Relaxed structures from a DFT study of Be on Si's site at the Frank partial of interstitial type in Si (Fd-3m)

They can include metastable forms and reference structures, such as a clean host or a free molecule. Learned potentials proposed many of the starting structures, and made any amorphous part.

The defect in the dipole's cell (BeSi623, charge +2), relaxed in r2SCAN:
624
Lattice="20.0514 -20.3168 -0.0005 20.2121 20.3168 -0.0013 0 0 15.3992" pbc="T T T"
Si 25.362 -12.388 0.021
Si 18.657 -9.756 0.018
Si 14.126 -9.162 0.006
Si 20.908 -9.004 0.037
Si 14.146 -6.77 0.043
Si 25.572 6.791 0.032
Si 18.806 9.015 0.035
Si 25.587 9.183 -0.002
Si 21.054 9.766 0.013
Si 14.339 12.391 0.021
Si 25.379 -10.042 0.054
Si 27.667 -9.517 0.092
Si 27.663 -7.131 0.104
Si 20.942 -6.651 0.071
Si 29.926 -6.548 0.106
Si 23.226 -5.96 0.088
Si 16.381 -5.897 0.065
Si 29.965 -4.143 0.137
Si 23.284 -3.582 0.118
Si 16.398 -3.517 0.113
Si 25.587 -2.882 0.137
Si 11.809 -2.814 0.119
Si 18.678 -2.737 0.119
Si 21.055 2.749 0.115
Si 27.94 2.871 0.11
Si 23.333 3.531 0.101
Si 16.462 3.599 0.132
Si 23.34 5.911 0.056
Si 16.503 5.975 0.094
Si 9.778 6.558 0.127
Si 18.783 6.664 0.072
Si 12.047 7.136 0.113
Si 12.041 9.52 0.094
Si 14.329 10.046 0.055
Si 25.693 -0.468 0.202
Si 18.736 -0.366 0.181
Si 21.018 0.377 0.174
Si 14.174 2.891 0.163
Si 9.761 4.158 0.176
Si 14.186 0.471 0.275
Si 11.922 -0.297 0.426
Si 28.033 0.371 0.352
Si 31.443 1.396 1.416
Si 8.296 -1.34 1.472
Si 6.007 -1.136 1.599
Si 33.715 -1.129 1.678
Si 5.95 1.128 1.665
Si 33.7 1.143 1.677
Si 3.839 1.959 1.743
Si 37.781 1.975 1.732
Si 22.073 18.349 1.735
Si 19.722 -19.146 1.754
Si 17.553 -15.998 1.842
Si 6.387 -4.767 1.84
Si 8.507 -3.636 1.84
Si 35.826 -1.956 1.756
Si 33.318 4.803 1.849
Si 22.131 16.007 1.836
Si 19.921 19.157 1.755
Si 24.116 -16.057 1.876
Si 19.75 -15.204 1.86
Si 13.095 -13.191 1.877
Si 26.444 -13.247 1.945
Si 19.754 -12.871 1.9
Si 15.275 -12.223 1.893
Si 21.991 -12.141 1.921
Si 15.286 -9.866 1.928
Si 10.816 -9.571 1.893
Si 17.514 -9.011 1.946
Si 10.866 -7.19 1.89
Si 33.343 -4.753 1.916
Si 35.637 -4.26 1.879
Si 31.222 3.668 1.855
Si 6.364 4.742 1.903
Si 28.846 7.221 1.885
Si 22.202 9.028 1.941
Si 28.894 9.6 1.89
Si 24.429 9.889 1.92
Si 17.71 12.147 1.919
Si 24.436 12.246 1.885
Si 19.945 12.878 1.896
Si 26.618 13.224 1.865
Si 19.937 15.209 1.856
Si 28.744 -10.438 2.022
Si 22.017 -9.805 1.959
Si 24.294 -9.177 1.981
Si 31.004 -7.486 2.022
Si 24.322 -6.813 2.012
Si 17.536 -6.65 1.985
Si 26.604 -6.196 2.033
Si 12.989 -6.031 1.97
Si 19.8 -5.875 1.999
Si 12.979 -3.595 2.034
Si 19.84 -3.511 2.036
Si 22.135 -2.782 2.045
Si 15.241 -2.737 2.045
Si 24.499 2.753 2.027
Si 19.898 3.526 2.035
Si 26.747 3.623 2.021
Si 19.926 5.889 1.998
Si 26.729 6.057 1.962
Si 13.113 6.203 2.041
Si 22.187 6.666 1.977
Si 15.396 6.819 2.016
Si 8.7 7.496 2.037
Si 15.416 9.183 1.982
Si 17.692 9.811 1.957
Si 10.962 10.445 2.019
Si 13.264 13.24 1.952
Si 26.657 -3.788 2.062
Si 28.935 -3.138 2.101
Si 22.202 -0.407 2.079
Si 17.59 0.419 2.111
Si 24.5 0.354 2.106
Si 17.609 2.795 2.058
Si 10.795 3.152 2.135
Si 13.077 3.795 2.078
Si 15.319 -0.342 2.17
Si 28.893 -0.696 2.404
Si 10.879 0.714 2.426
Si 8.821 -0.071 3.337
Si 30.924 0.119 3.3
Si 5.026 -1.925 3.546
Si 32.557 -1.573 3.623
Si 7.144 1.595 3.588
Si 34.68 1.944 3.6
Si 20.743 -18.342 3.686
Si 2.868 -1.158 3.651
Si 36.832 -1.147 3.677
Si 2.832 1.158 3.669
Si 36.822 1.169 3.674
Si 18.92 18.347 3.69
Si 20.826 -15.999 3.781
Si 23.046 -15.261 3.804
Si 16.471 -15.226 3.777
Si 16.438 -12.903 3.815
Si 23.079 -12.945 3.844
Si 18.65 -12.096 3.83
Si 11.965 -10.225 3.82
Si 9.716 -6.539 3.804
Si 5.183 -4.215 3.755
Si 9.735 -4.147 3.789
Si 32.267 -3.867 3.825
Si 7.441 3.882 3.825
Si 29.976 4.18 3.783
Si 34.516 4.238 3.765
Si 29.994 6.569 3.801
Si 32.129 7.727 3.801
Si 25.586 9.184 3.848
Si 27.745 10.254 3.815
Si 21.057 12.107 3.824
Si 27.791 12.62 3.795
Si 16.624 12.946 3.844
Si 23.268 12.92 3.805
Si 23.227 15.242 3.766
Si 16.651 15.261 3.805
Si 18.868 16.004 3.779
Si 25.362 -12.389 3.871
Si 25.378 -10.044 3.904
Si 18.658 -9.754 3.869
Si 27.666 -9.518 3.944
Si 14.127 -9.162 3.855
Si 20.906 -9.005 3.887
Si 14.147 -6.77 3.892
Si 20.935 -6.654 3.923
Si 23.215 -5.966 3.939
Si 16.383 -5.896 3.913
Si 23.332 3.527 3.946
Si 23.339 5.91 3.903
Si 16.503 5.974 3.943
Si 18.783 6.663 3.92
Si 25.569 6.792 3.882
Si 18.806 9.014 3.884
Si 12.04 9.522 3.942
Si 21.054 9.766 3.862
Si 14.33 10.042 3.908
Si 14.343 12.385 3.875
Si 27.664 -7.133 3.955
Si 29.931 -6.551 3.963
Si 29.951 -4.15 4.002
Si 23.266 -3.59 3.972
Si 16.399 -3.516 3.961
Si 25.553 -2.882 3.992
Si 11.809 -2.815 3.969
Si 18.681 -2.737 3.965
Si 18.747 -0.366 4.018
Si 21.035 0.376 4.003
Si 21.055 2.748 3.961
Si 27.912 2.838 3.954
Si 14.174 2.891 4.011
Si 16.462 3.598 3.98
Si 9.76 4.157 4.026
Si 9.777 6.558 3.977
Si 12.046 7.136 3.962
Si 25.555 -0.459 4.095
Si 14.186 0.47 4.122
Si 27.809 0.317 4.23
Si 11.922 -0.298 4.274
Si 8.29 -1.341 5.323
Si 31.405 1.367 5.305
Si 6 -1.136 5.452
Si 5.938 1.127 5.52
Si 33.684 1.157 5.494
Si 19.75 -19.147 5.622
Si 35.848 -1.952 5.609
Si 33.744 -1.108 5.555
Si 3.822 1.956 5.603
Si 37.82 1.98 5.607
Si 22.079 18.347 5.59
Si 19.929 19.157 5.613
Si 24.112 -16.06 5.728
Si 17.562 -15.994 5.698
Si 19.756 -15.202 5.714
Si 13.089 -13.199 5.724
Si 15.271 -12.228 5.743
Si 10.816 -9.572 5.743
Si 10.866 -7.191 5.739
Si 6.386 -4.766 5.691
Si 33.337 -4.737 5.749
Si 35.634 -4.255 5.725
Si 8.506 -3.637 5.69
Si 31.197 3.661 5.685
Si 33.312 4.791 5.695
Si 28.843 7.22 5.732
Si 28.893 9.599 5.739
Si 24.434 12.248 5.735
Si 19.947 12.877 5.747
Si 26.617 13.224 5.715
Si 19.941 15.209 5.708
Si 22.135 16.006 5.687
Si 26.441 -13.249 5.796
Si 19.757 -12.87 5.753
Si 21.992 -12.142 5.772
Si 15.283 -9.871 5.778
Si 22.015 -9.806 5.81
Si 24.291 -9.18 5.831
Si 17.51 -9.015 5.797
Si 17.53 -6.654 5.836
Si 12.989 -6.031 5.82
Si 6.361 4.74 5.753
Si 19.925 5.888 5.847
Si 26.725 6.053 5.81
Si 22.186 6.665 5.825
Si 22.201 9.028 5.79
Si 15.418 9.179 5.833
Si 17.694 9.809 5.808
Si 24.427 9.891 5.769
Si 17.713 12.145 5.77
Si 13.261 13.251 5.795
Si 28.744 -10.44 5.872
Si 31.005 -7.492 5.875
Si 24.315 -6.817 5.861
Si 26.596 -6.2 5.882
Si 19.792 -5.879 5.85
Si 26.635 -3.793 5.911
Si 12.98 -3.595 5.883
Si 19.828 -3.516 5.888
Si 22.116 -2.786 5.899
Si 15.243 -2.737 5.894
Si 22.144 -0.41 5.95
Si 17.608 2.794 5.906
Si 24.479 2.751 5.881
Si 19.896 3.524 5.883
Si 26.736 3.615 5.864
Si 13.078 3.795 5.927
Si 13.114 6.202 5.89
Si 15.397 6.817 5.866
Si 8.698 7.494 5.887
Si 10.962 10.441 5.87
Si 28.912 -3.147 5.957
Si 15.323 -0.342 6.015
Si 17.595 0.418 5.954
Si 24.408 0.354 5.987
Si 10.796 3.152 5.984
Si 28.826 -0.708 6.229
Si 10.883 0.713 6.274
Si 8.826 -0.071 7.183
Si 30.865 0.086 7.155
Si 5.02 -1.924 7.401
Si 7.151 1.595 7.432
Si 34.651 1.943 7.443
Si 32.53 -1.581 7.463
Si 2.86 -1.158 7.513
Si 36.835 -1.145 7.537
Si 2.82 1.157 7.538
Si 36.8 1.171 7.519
Si 18.921 18.349 7.547
Si 20.727 -18.345 7.568
Si 20.823 -16.001 7.638
Si 16.466 -15.229 7.628
Si 5.182 -4.214 7.607
Si 9.736 -4.147 7.638
Si 29.966 4.173 7.627
Si 34.508 4.237 7.616
Si 29.992 6.565 7.647
Si 32.127 7.721 7.65
Si 27.792 12.619 7.645
Si 23.226 15.242 7.62
Si 18.866 16.005 7.628
Si 23.044 -15.263 7.656
Si 16.434 -12.906 7.665
Si 23.077 -12.947 7.696
Si 25.36 -12.391 7.722
Si 18.646 -12.099 7.681
Si 11.964 -10.229 7.671
Si 18.655 -9.757 7.719
Si 14.125 -9.164 7.706
Si 20.903 -9.009 7.737
Si 14.145 -6.772 7.743
Si 9.716 -6.54 7.654
Si 32.259 -3.876 7.667
Si 7.442 3.882 7.674
Si 25.565 6.794 7.728
Si 18.806 9.014 7.736
Si 25.585 9.185 7.696
Si 21.054 9.765 7.714
Si 27.745 10.253 7.664
Si 21.056 12.107 7.677
Si 14.343 12.39 7.718
Si 16.624 12.948 7.692
Si 23.267 12.92 7.658
Si 16.65 15.264 7.651
Si 25.376 -10.046 7.754
Si 27.664 -9.521 7.793
Si 27.66 -7.136 7.804
Si 20.93 -6.657 7.773
Si 29.927 -6.558 7.812
Si 23.209 -5.97 7.789
Si 16.38 -5.898 7.765
Si 29.942 -4.157 7.848
Si 23.254 -3.594 7.823
Si 16.396 -3.518 7.813
Si 25.538 -2.886 7.842
Si 11.811 -2.815 7.818
Si 18.675 -2.739 7.818
Si 21.044 2.749 7.813
Si 27.898 2.833 7.797
Si 23.319 3.533 7.796
Si 16.464 3.596 7.831
Si 23.334 5.913 7.754
Si 16.504 5.972 7.794
Si 9.778 6.557 7.827
Si 18.784 6.662 7.771
Si 12.047 7.134 7.811
Si 12.042 9.518 7.792
Si 14.33 10.044 7.754
Si 25.524 -0.464 7.94
Si 18.725 -0.367 7.878
Si 20.999 0.377 7.868
Si 14.175 2.891 7.861
Si 9.761 4.157 7.875
Si 14.192 0.47 7.971
Si 11.927 -0.298 8.123
Si 27.777 0.309 8.071
Si 31.374 1.363 9.138
Si 8.297 -1.341 9.17
Si 6.009 -1.136 9.299
Si 33.652 1.153 9.34
Si 33.717 -1.112 9.405
Si 5.954 1.128 9.367
Si 3.843 1.958 9.449
Si 22.061 18.35 9.449
Si 19.689 -19.147 9.492
Si 6.388 -4.766 9.54
Si 8.508 -3.637 9.539
Si 35.826 -1.949 9.46
Si 37.736 1.97 9.491
Si 31.187 3.657 9.529
Si 33.305 4.781 9.549
Si 22.128 16.008 9.539
Si 19.905 19.157 9.481
Si 24.116 -16.057 9.578
Si 17.545 -16.002 9.554
Si 19.744 -15.209 9.567
Si 13.086 -13.206 9.575
Si 26.444 -13.248 9.646
Si 19.749 -12.876 9.605
Si 15.267 -12.232 9.593
Si 21.986 -12.146 9.623
Si 15.281 -9.874 9.629
Si 10.815 -9.575 9.593
Si 17.509 -9.017 9.648
Si 10.866 -7.193 9.589
Si 33.339 -4.743 9.59
Si 35.633 -4.255 9.571
Si 6.364 4.741 9.603
Si 28.843 7.215 9.581
Si 22.202 9.027 9.641
Si 28.892 9.596 9.589
Si 24.428 9.888 9.62
Si 17.71 12.148 9.622
Si 24.436 12.246 9.585
Si 19.944 12.879 9.598
Si 13.262 13.247 9.641
Si 26.617 13.224 9.564
Si 19.935 15.211 9.561
Si 28.744 -10.44 9.721
Si 22.011 -9.81 9.66
Si 24.288 -9.184 9.681
Si 31.008 -7.498 9.721
Si 24.312 -6.821 9.711
Si 17.529 -6.655 9.686
Si 26.592 -6.206 9.731
Si 12.988 -6.033 9.671
Si 19.792 -5.881 9.702
Si 12.979 -3.596 9.734
Si 19.827 -3.517 9.74
Si 15.241 -2.737 9.746
Si 24.47 2.753 9.727
Si 19.896 3.525 9.739
Si 26.72 3.625 9.702
Si 19.925 5.888 9.7
Si 26.72 6.058 9.655
Si 13.114 6.202 9.74
Si 22.186 6.665 9.679
Si 15.397 6.818 9.715
Si 8.7 7.494 9.737
Si 15.417 9.182 9.681
Si 17.693 9.811 9.658
Si 10.964 10.437 9.718
Si 26.627 -3.801 9.756
Si 28.901 -3.159 9.8
Si 22.116 -2.786 9.753
Si 22.135 -0.41 9.802
Si 17.589 0.419 9.816
Si 24.396 0.357 9.836
Si 17.608 2.794 9.76
Si 10.797 3.152 9.834
Si 13.079 3.794 9.777
Si 15.319 -0.342 9.872
Si 28.804 -0.718 10.051
Si 10.885 0.713 10.123
Si 8.829 -0.073 11.034
Si 30.834 0.065 10.973
Si 5.03 -1.926 11.246
Si 32.509 -1.591 11.324
Si 7.157 1.594 11.284
Si 20.746 -18.343 11.395
Si 2.873 -1.159 11.355
Si 36.772 -1.151 11.413
Si 2.835 1.156 11.373
Si 36.682 1.164 11.411
Si 34.483 1.898 11.375
Si 18.875 18.354 11.41
Si 20.827 -16 11.485
Si 23.046 -15.26 11.505
Si 16.444 -15.247 11.482
Si 16.42 -12.92 11.518
Si 23.079 -12.945 11.544
Si 18.636 -12.106 11.532
Si 11.965 -10.229 11.521
Si 9.716 -6.539 11.503
Si 5.184 -4.216 11.456
Si 9.736 -4.147 11.488
Si 32.266 -3.889 11.508
Si 7.445 3.882 11.524
Si 29.961 4.171 11.472
Si 34.479 4.207 11.479
Si 29.995 6.565 11.497
Si 32.127 7.72 11.5
Si 25.586 9.183 11.548
Si 27.746 10.253 11.513
Si 21.056 12.107 11.525
Si 27.792 12.619 11.494
Si 23.268 12.919 11.506
Si 16.618 12.952 11.544
Si 23.227 15.241 11.467
Si 16.64 15.269 11.506
Si 18.856 16.008 11.481
Si 25.361 -12.39 11.571
Si 25.378 -10.044 11.604
Si 18.651 -9.763 11.57
Si 27.666 -9.52 11.643
Si 14.125 -9.165 11.556
Si 20.901 -9.01 11.588
Si 14.146 -6.772 11.593
Si 20.932 -6.658 11.623
Si 23.213 -5.968 11.639
Si 16.38 -5.898 11.615
Si 27.886 2.854 11.629
Si 23.338 5.911 11.607
Si 16.503 5.974 11.644
Si 18.783 6.663 11.622
Si 25.57 6.791 11.582
Si 18.806 9.014 11.585
Si 12.041 9.519 11.643
Si 21.054 9.766 11.563
Si 14.329 10.045 11.604
Si 14.339 12.389 11.57
Si 27.665 -7.136 11.651
Si 29.932 -6.567 11.657
Si 29.954 -4.17 11.681
Si 23.262 -3.593 11.674
Si 16.396 -3.518 11.664
Si 25.55 -2.883 11.691
Si 11.81 -2.815 11.669
Si 18.677 -2.738 11.671
Si 18.734 -0.366 11.735
Si 21.015 0.377 11.731
Si 21.052 2.749 11.668
Si 14.174 2.891 11.712
Si 23.33 3.53 11.655
Si 16.462 3.599 11.682
Si 9.762 4.158 11.725
Si 9.779 6.558 11.676
Si 12.047 7.135 11.662
Si 25.52 -0.465 11.78
Si 14.188 0.471 11.824
Si 27.76 0.35 11.877
Si 11.924 -0.297 11.974
Si 8.298 -1.342 13.021
Si 6.01 -1.136 13.148
Si 31.042 1.221 13.069
Si 5.953 1.127 13.215
Si 19.723 -19.15 13.311
Si 35.734 -1.936 13.337
Si 33.576 -1.159 13.346
Si 33.407 1.099 13.288
Si 3.841 1.958 13.294
Si 37.783 1.972 13.295
Si 22.075 18.346 13.287
Si 19.924 19.155 13.31
Si 24.117 -16.057 13.426
Si 17.554 -16.001 13.397
Si 19.75 -15.203 13.412
Si 13.065 -13.228 13.428
Si 15.253 -12.245 13.444
Si 10.815 -9.572 13.442
Si 10.865 -7.191 13.439
Si 6.387 -4.767 13.39
Si 35.619 -4.25 13.427
Si 8.507 -3.638 13.389
Si 31.124 3.585 13.387
Si 33.265 4.747 13.4
Si 28.848 7.219 13.431
Si 28.894 9.599 13.438
Si 24.435 12.246 13.435
Si 19.945 12.878 13.446
Si 26.618 13.223 13.414
Si 19.935 15.21 13.406
Si 22.131 16.005 13.386
Si 26.443 -13.248 13.495
Si 19.756 -12.87 13.451
Si 21.993 -12.137 13.471
Si 15.276 -9.882 13.478
Si 22.022 -9.799 13.509
Si 24.302 -9.167 13.53
Si 17.505 -9.021 13.497
Si 17.53 -6.657 13.536
Si 12.988 -6.031 13.52
Si 33.328 -4.745 13.45
Si 6.364 4.741 13.452
Si 19.925 5.889 13.549
Si 26.73 6.055 13.51
Si 22.187 6.666 13.528
Si 22.202 9.028 13.491
Si 15.416 9.183 13.532
Si 17.692 9.811 13.507
Si 24.428 9.889 13.47
Si 17.71 12.147 13.469
Si 13.257 13.246 13.494
Si 28.743 -10.441 13.571
Si 31.002 -7.497 13.575
Si 24.336 -6.797 13.559
Si 26.626 -6.174 13.578
Si 19.794 -5.88 13.551
Si 26.692 -3.75 13.6
Si 12.979 -3.595 13.584
Si 19.832 -3.515 13.59
Si 28.999 -3.088 13.617
Si 22.125 -2.785 13.603
Si 15.241 -2.737 13.596
Si 17.608 2.795 13.61
Si 24.495 2.751 13.585
Si 19.897 3.526 13.588
Si 26.75 3.619 13.57
Si 13.078 3.795 13.628
Si 13.114 6.203 13.591
Si 15.396 6.819 13.566
Si 8.7 7.494 13.586
Si 10.962 10.438 13.57
Si 29.04 -0.569 13.744
Si 22.169 -0.409 13.663
Si 15.319 -0.341 13.722
Si 17.589 0.419 13.665
Si 24.45 0.353 13.706
Si 10.796 3.153 13.684
Si 10.883 0.714 13.974
Si 8.827 -0.072 14.884
Si 5.029 -1.925 15.095
Be 30.808 0.084 15.108
Si 7.155 1.595 15.133
Si 34.586 1.921 15.126
Si 20.745 -18.342 15.236
Si 2.87 -1.158 15.201
Si 36.814 -1.153 15.226
Si 2.834 1.157 15.219
Si 36.755 1.164 15.196
Si 18.907 18.348 15.234
Si 20.828 -15.999 15.331
Si 16.452 -15.237 15.322
Si 5.183 -4.216 15.305
Si 9.735 -4.147 15.338
Si 32.325 -1.585 15.271
Si 34.491 4.22 15.309
Si 27.792 12.618 15.344
Si 23.227 15.241 15.317
Si 18.859 16.004 15.326
Si 23.047 -15.259 15.353
Si 16.429 -12.911 15.362
Si 23.08 -12.944 15.393
Si 18.643 -12.099 15.378
Si 11.965 -10.224 15.369
Si 9.716 -6.539 15.353
Si 32.287 -3.894 15.392
Si 7.444 3.882 15.374
Si 29.989 4.193 15.355
Si 29.998 6.577 15.35
Si 32.128 7.729 15.354
Si 27.747 10.253 15.364
Si 21.056 12.107 15.374
Si 16.62 12.949 15.39
Si 23.268 12.919 15.356
Si 16.641 15.264 15.35
